First-principles data

According to r²SCAN + SOC, copper tungsten sulfide (Cu2WS4) (P-42m) has a undoped carriers of each sign (900 K) of 4.7e+16 per cm³. At the r²SCAN + SOC level, Sr3ZnSb2O9 (P-3m1) shows a undoped carriers of each sign (900 K) of 1.1e+16 per cm³. According to HSE06 + SOC, WMoSe4 (P-6m2) has a undoped carriers of each sign (600 K) of 3.6e+14 per cm³ and a undoped carriers of each sign (900 K) of 5.2e+16 per cm³. According to r²SCAN + SOC, BaCuTeF (P4/nmm) (remark: The undoped crystal's own electrons and holes change the coefficient by 10 μV/K or more up to 10¹⁸ per cm³ at 900 K, and the second set's often at heavier doping and lower temperature too. Those values hang on the gap, and on giving electrons and holes the same relaxation time. r2SCAN usually makes a gap too narrow. HSE06 gives these bands a gap of 1.72 eV) has a undoped carriers of each sign (600 K) of 1.4e+15 per cm³ and a undoped carriers of each sign (900 K) of 8.6e+16 per cm³.